Task: estimate the RPBE result for V_Au–V_Al complex in cubic Al2 Au1 (Fm-3m, #225) (remark: the same calculation in r2SCAN missed its lab check on diffusion in compounds; a lower path may exist).
Answer: diffusion energy barrier 0.96 eV and sum of defect formation energy and migration barrier, stoichiometric crystal at 300 °C 3.88 eV

Q: What does r2SCAN give for Ga-vacancy-assisted migration of Ga-site Sn in monoclinic Ga2O3 (path: the lowest for long-range travel along one line, charge -2) (remark: depends on the cell's size; not checked against measurements)?
A: The diffusion energy barrier is 2.84 eV, the volume of migration, defined as +∂E_m/∂p is 2.4 Å^3, the biaxial strain sensitivity of the activation energy for migration, (001) plane, tension positive is 73 meV/% and the dE_m/dε (uniaxial stress ∥ [100], tensile ε > 0) is 96 meV/%.

Task: estimate the PBEsol result for Nb-vacancy-assisted migration of Nb-site Al in body-centered cubic Nb (path: the lowest for long-range travel) (remark: an unconfirmed saddle).
Answer: diffusion energy barrier 0.61 eV

Q: What does r2SCAN give for diffusion of the Si self-interstitial along the (110) twin boundary in MnP-type NiSi (remark: not checked against measurements; the defect's lowest form includes an antisite, and might come apart)?
A: The ΔE_m ([001]) is 1.37 eV.